1. calcium nickel manganese germanide CaNiMnGe2 (space group No. 119): DFT-HSE06 energy of formation -0.4 eV per atom
2. sodium silver niobium oxide NaAgNb6O16 (space group No. 5): DFT-r2SCAN static permittivity 27
3. KInCl3 (space group R3), +1% biaxial strain in the (0001) plane: DFT-PBEsol energy relative to the unstrained cell 0.449 meV/atom, mean in-plane stress, positive in tension 0.233 GPa
4. Ti3Mo2Zn (space group Cmmm): DFT-r2SCAN volume 16 Å³ per atom
5. manganese gallium oxide (space group No. 164): r2SCAN+rVV10 (remark: not the ground state) volume 11 Å³ per atom
6. InGeGaTe3 (space group No. 156): DFT-PBEsol energy of formation -0.2 eV per atom
7. In2TaAsO8 (space group No. 65): AM05 volume 12 Å³ per atom
8. NaInSeTe (space group No. 160): DFT-r2SCAN (remark: doubtful) hole mass (harmonic mean over directions) 0.771 m_e
9. manganese zinc gallium germanide Mn2ZnGaGe2 (space group No. 63): DFT-HSE06 (remark: doubtful) volume 17 Å³ per atom
10. lutetium palladium platinum phosphide Lu2PdPtP2 (space group No. 8): DFT-HSE06 density of states within about 0.4 eV of the Fermi level 0.284 states/eV per atom, energy of mixing from LuPtP and LuPdP in the P-6m2 structure 0.463 meV/atom
11. rhombohedral potassium metaniobate (space group No. 160), ε_biax = +2% in the (11-20) plane, all other strains zero: AM05 energy relative to the unstrained cell 7.248 meV/atom, mean in-plane stress, positive in tension 4.602 GPa
12. ZrGaAl2 intermetallic (space group No. 139), P = 5 GPa: DFT-PBEsol lowest optical phonon at the zone centre (negative if imaginary) 84.25 cm⁻¹
13. Pb5SSe4 (space group No. 12): GAM (remark: doubtful) hole mass (harmonic mean over directions) 0.195 m_e
14. WPd2Ag intermetallic (space group No. 123), biaxial ε∥ = +1.5%, (001) plane: DFT-PBEsol volume 15 Å³ per atom
15. magnesium silver telluride MgAgTe2 (space group No. 38): DFT-PBEsol Poisson's ratio (Hill average) 0.312, longitudinal speed of sound in a polycrystal 2.945 km/s, transverse speed of sound in a polycrystal 1.540 km/s, elastic Debye temperature 174.9 K
16. Ga4AlPAs4 (space group R3m): PET-OMat-S+D3(BJ) (machine-learned potential) lowest optical phonon at the zone centre (negative if imaginary) 42.70 cm⁻¹
17. Ag2ZnSiO4 (space group Pc), +3% biaxial strain in the (001) plane: DFT-r2SCAN (remark: without LO-TO splitting) top optical phonon 915 cm⁻¹
18. Te2Se (space group No. 186), [1-100] axis strained uniaxially by +2%: HLE16 theoretical smallest direct gap 0.790 eV
19. Ti4GaSn intermetallic (space group No. 187), biaxial ε∥ = -1.5%, (11-20) plane: r2SCAN+SOC density of states within about 0.2 eV of the Fermi level 0.905 states/eV per atom, energy relative to the unstrained cell 5.963 meV/atom, mean in-plane stress, positive in tension -3.829 GPa
20. chromium cobalt germanide CrCoGe (space group No. 194): DFT-PBEsol net moment 0.7 μB per atom
21. rock-salt NaCl (space group Fm-3m): DFT-r2SCAN theoretical smallest direct gap 6.041 eV [measured: band gap = 8.5 eV (rock-salt, approximate)]
22. Sr2CAs2BrI (space group No. 8): DFT-r2SCAN (remark: without LO-TO splitting) top optical phonon 1107 cm⁻¹
23. Zn3Se2Te (space group No. 25): DFT-r2SCAN volume 25 Å³ per atom
24. chromium nitride Cr3N2 (space group No. 166): r2SCAN+rVV10 net moment 1.3 μB per atom